Calculated properties

YCuS$_{2}$(100)/monoclinic Ga$_{2}$O$_{3}$(100) stack by r²SCAN+rVV10 → work of separation 0.42 J/m², shortest distance across 2.36 Å, interface dipole 0.83 eV
largely disordered AlZn gate electrode on amorphous HfO$_{2}$, interfacial oxygen 2 nm⁻² by r²SCAN with HSE06 band edges (remark: a learned potential made the glass; doubtful) → hole barrier 4.326 eV
monolayer WSSe (Se side down) on VTe2 by r²SCAN+rVV10 with HSE06 band edges (remark: this method failed a lab check: a barrier's change between two contacts, against spectra) → electron barrier 1.486 eV, hole barrier 0.444 eV
Co$_{2}$MnGe(110)/Si$_{3}$Ge(112) [diamond structure (110)] stack by r²SCAN+rVV10 → shortest distance across 2.21 Å, interface dipole -0.07 eV